Crystal & System & Theory & Remark & k_stretch(H–B) for the nearest B [eV/Å²] & k_stretch(H–As) for the nearest As [eV/Å²] & k_stretch(H–As) for the 2nd–4th closest As atoms to H [eV/Å²] \\
\hline
cubic BAs & H_i, neutral charge state with 1 unpaired electron & DFT-r2SCAN & rough, as an atom is too loosely held to be harmonic & 13.2 & 2.0 & 1.4 \\